{"formula": "rhombohedral LaSrNO", "sg": "R3m, No. 160", "xc": "DFT-r2SCAN", "average ε_∞": 5.402, "n_avg (long-wavelength limit, mean over directions)": 2.324}
{"formula": "monoclinic GaAl₃Mg₂O₈", "sg": "Cm, No. 8", "xc": "DFT-PBEsol", "average ε_∞": 3.527, "n_avg (long-wavelength limit, mean over directions)": 1.878}
{"formula": "rhombohedral Zn₂CaSeO₆", "sg": "R3, No. 146", "xc": "GAM", "average ε_∞": 4.068, "n_avg (long-wavelength limit, mean over directions)": 2.017, "Δn (n_e − n_o)": -0.034}
{"formula": "LuIn3C6N12", "sg": "R3", "xc": "DFT-r2SCAN", "average ε_∞": 3.769, "n_avg (long-wavelength limit, mean over directions)": 1.941, "Δn (n_e − n_o)": 0.566}
{"formula": "rhombohedral Zn₂Be₃SeTe₄", "sg": "R3m, No. 160", "case": "uniaxial strain ∥ [112̄0]: -2.25%", "xc": "DFT-PBEsol", "remark": "doubtful", "average ε_∞": 7.860, "n_avg (long-wavelength limit, mean over directions)": 2.804}
{"formula": "Cu2Ga2SeS3", "sg": "C2", "xc": "DFT-PBEsol", "remark": "doubtful", "average ε_∞": 9.549, "n_avg (long-wavelength limit, mean over directions)": 3.090}
{"formula": "cubic AlNaRbCsH₆", "sg": "F4̄3m, No. 216", "case": "+0.5% equibiaxial strain in (001)", "xc": "HLE16", "average ε_∞": 2.890, "n_avg (long-wavelength limit, mean over directions)": 1.700, "Δn (n_e − n_o)": -0.002}
{"formula": "Ca2SnGeSe4", "sg": "P2/m", "case": "-2.25% biaxial strain in the (001) plane, other dimensions held", "xc": "DFT-r2SCAN", "remark": "doubtful", "average ε_∞": 9.328, "n_avg (long-wavelength limit, mean over directions)": 3.054}
{"formula": "triclinic NbTaSrBaO₇", "sg": "P1, No. 1", "xc": "SG4", "average ε_∞": 3.313, "n_avg (long-wavelength limit, mean over directions)": 1.820}
{"formula": "hexagonal RbIBr₂ (rubidium dibromoiodate)", "sg": "P6₃/mmc, No. 194", "xc": "DFT-r2SCAN", "average ε_∞": 2.660, "n_avg (long-wavelength limit, mean over directions)": 1.631, "Δn (n_e − n_o)": 0.559}
{"formula": "MgHgS2", "sg": "R3m", "xc": "DFT-PBEsol", "remark": "doubtful", "average ε_∞": 6.986, "orientation-averaged phonon thermal conductivity at 300 K [W/m·K]": 3.677, "in-plane (⊥ c) lattice thermal conductivity at 300 K [W/m·K]": 4.493, "lattice contribution to the c-axis thermal conductivity at 300 K [W/m·K]": 2.046, "κ_l,avg (300 K, no isotope scattering) [W/m·K]": 3.727, "n_avg (long-wavelength limit, mean over directions)": 2.643}
{"formula": "MgZnSe2", "sg": "Pmn21", "xc": "DFT-PBEsol", "average ε_∞": 5.805, "n_avg (long-wavelength limit, mean over directions)": 2.409}